We ran PBEsol on rescaled r2SCAN geometries on a free-standing [100] nanowire (d = 0.94 nm) of tetragonal Al₃Zr (zirconium trialuminide) [I4/mmm, no. 139] (Strukturbericht D0₂₃, 16 atoms per translational repeat, stoichiometry Al₁₂Zr₄, at 300 K, longitudinal current) (remark: not checked against measurements; its moments gain little, and may vanish with more k-points) and found that its ballistic conductance at E − EF = -0.2 eV is 4.43 G₀, its ballistic conductance at E − EF = -0.1 eV is 3.80 G₀, its ballistic conductance at E − EF = +0.1 eV is 5.87 G₀ and its ballistic conductance at E − EF = +0.2 eV is 5.11 G₀.